KNaPH (P3m1), (11-20) surface, 7.4 Å film / r2SCAN+D3(BJ)-ATM / VBM depth below vacuum: 2.77 eV
yttrium scandate (Pmn21, orthorhombic) / r²SCAN (remark: doubtful) / Poisson's ratio (Voigt–Reuss–Hill average): 0.326 / polycrystalline P-wave velocity: 6.830 km/s